Computed values

Formula  Symmetry  System  Theory  Remark  κ_L [W m⁻¹ K⁻¹]  κ_lat without phonon-isotope scattering [W m⁻¹ K⁻¹]  Lattice thermal conductivity at a grain size of 100 nm [W m⁻¹ K⁻¹]  Thermal diffusivity of the lattice [mm²/s]  C_V per unit volume [MJ/(m³ K)]  Heat-capacity-weighted mean anharmonic linewidth relative to frequency (%)
Cr2In2MnS6  C2/m  at 300 K  DFT (r2SCAN)  metallic, and in good metals electrons carry most of the heat; the lattice part leaves out scattering by electrons, so may be too high  2.2  2.2  1.6  1.1  1.97  2.9
MnBaP2S8  P-3  at 600 K  DFT (r2SCAN)  -  0.80  0.80  0.74  0.43  1.84  6.8